Calculated properties

With r²SCAN, with faces that PET-OMat relaxed and DFT didn't, we obtain for NbGeSb [P4/nmm] a formation energy of a 5 nm particle, from slabs that a learned potential alone relaxed of -0.202 eV per atom.

Calculations on xenotime YPO4 [I41/amd] with r²SCAN, with faces that PET-OMat relaxed and DFT didn't yield a formation energy of a 5 nm particle, from slabs that a learned potential alone relaxed of -3.219 eV per atom.

With r²SCAN, with faces that PET-OMat relaxed and DFT didn't, we obtain for AcOSe [Cmce] a formation energy of a 5 nm particle, from slabs that a learned potential alone relaxed of -2.730 eV per atom.

With r²SCAN, with faces that PET-OMat relaxed and DFT didn't, we obtain for LaUO4 [R-3m] a formation energy of a 5 nm particle, from slabs that a learned potential alone relaxed of -3.674 eV per atom.